Calculated properties

BiP<sub>2</sub>S<sub>7</sub>Tl<sub>2</sub> in No. 15 | r2SCAN shifted to the HSE06 gap + spin-orbit coupling | refractive index at 589 nm (at 49° from c) 2.85 | refractive index at 589 nm (along b) 3.03 | refractive index at 589 nm (at 18° from a) 3.18